First-principles data

Q: What does PBE give for Ge3SSeTe (P3m1, No. 156) ((11-20) biaxial strain, ε = -1.5%)?
A: The energy relative to the unstrained structure is 2.669 meV per atom and the half-trace of the in-plane stress tensor (compression negative) is -1.234 GPa.

Task: estimate the PBEsol result for Ni2Cu3 (C2/m, No. 12) (under biaxial strain of -4.5% in the (001) plane, other dimensions fixed).
Answer: energy relative to the unstrained structure 70.46 meV per atom and half-trace of the in-plane stress tensor (compression negative) -25.50 GPa

Q: What does rev-vdW-DF2 give for HfSSe (P2/m) (+0.5% uniaxial strain along [001])?
A: The energy relative to the unstrained structure is 0.238 meV per atom and the axial stress under uniaxial loading (tensile positive) is 0.627 GPa.

Q: What does PET-OMat-S+D3(BJ) (machine-learned potential) give for 2H-PbI2 (P-3m1) (-1.5% biaxial strain in the (0001) plane)?
A: The energy relative to the unstrained structure is 1.494 meV per atom and the half-trace of the in-plane stress tensor (compression negative) is -0.390 GPa.

Task: estimate the PBE+D3(BJ) result for W2MoS3Se3 (Cm, No. 8) ((001) biaxial strain, ε = +1.5%).
Answer: energy relative to the unstrained structure 6.191 meV per atom and half-trace of the in-plane stress tensor (compression negative) 3.636 GPa

Q: What does PBE give for strontium gallium tantalate (Sr2GaTaO6) (I4/m, No. 87) ((001) biaxial strain, ε = +1%)?
A: The energy relative to the unstrained structure is 1.691 meV per atom and the half-trace of the in-plane stress tensor (compression negative) is 2.327 GPa.

Task: estimate the PET-MAD-S 1.6 (machine-learned potential) result for PdAu (R-3m, No. 166) ((10-10) biaxial strain, ε = +1.2%).
Answer: energy relative to the unstrained structure 1.924 meV per atom and half-trace of the in-plane stress tensor (compression negative) 1.609 GPa

Q: What does PBEsol give for KNbO3 (Pm-3m) (-1% biaxial strain in the (001) plane)?
A: The energy relative to the unstrained structure is 4.106 meV per atom and the half-trace of the in-plane stress tensor (compression negative) is -4.944 GPa.

Q: What does PET-MAD-S 1.6 (machine-learned potential) give for Ti2W3CN4 (P3m1, No. 156) ((0001) biaxial strain, ε = -1.5%)?
A: The energy relative to the unstrained structure is 8.541 meV per atom and the half-trace of the in-plane stress tensor (compression negative) is -9.284 GPa.

Task: estimate the PET-OMat-S (machine-learned potential) result for CdInGaSe4 (I-4) (-1.5% biaxial strain in the (110) plane).
Answer: energy relative to the unstrained structure 2.644 meV per atom and half-trace of the in-plane stress tensor (compression negative) -1.011 GPa

Q: What does PBE give for ordered Ge2.5Si0.5N4 (F-43m, No. 216) (+1% [001] uniaxial strain)?
A: The energy relative to the unstrained structure is 0.940 meV per atom and the axial stress under uniaxial loading (tensile positive) is 2.871 GPa.

Q: What does MACE-MPA-0 (machine-learned potential) give for Zr3N2O3 (Cmc2_1, No. 36) ((100) biaxial strain, ε = +2%)?
A: The energy relative to the unstrained structure is 7.913 meV per atom and the half-trace of the in-plane stress tensor (compression negative) is 4.183 GPa.